First-principles data

r2SCAN gives RuRh2Pt (space group I-4m2) (+0.5% uniaxial strain along [001]) (remark: without LO-TO splitting) an ω_max(Γ) of 213 cm^-1.
LDA gives SrPbSe2 (space group P4/mmm) an effective mass of electrons of 0.12 mₑ.
r2SCAN gives CaNbSbO6 (space group Cm) an atomic volume of 14 Å³/atom.
PBEsol+D3(BJ) gives CsLiHgF6 (space group P312) an atomic volume of 18 Å³/atom.
PET-OMat-S (machine-learned potential) gives KTaAs2 (space group I-42d) ((001) plane strained biaxially by -0.8%) (remark: without LO-TO splitting) an ω_max(Γ) of 287 cm^-1.
r2SCAN gives Ag2SiSe3 (space group C2/c) an atomic volume of 25 Å³/atom.
r2SCAN gives ordered Cd0.25Zn0.75Te (space group R3m) (under uniaxial strain of +3% in the [11-20] direction) a softest optical mode frequency at q = 0 (negative if unstable) of 28.37 cm^-1.
PBEsol predicts that Sc3ZnN (space group P63/m) has a formation energy from the elements of -0.9 eV per atom.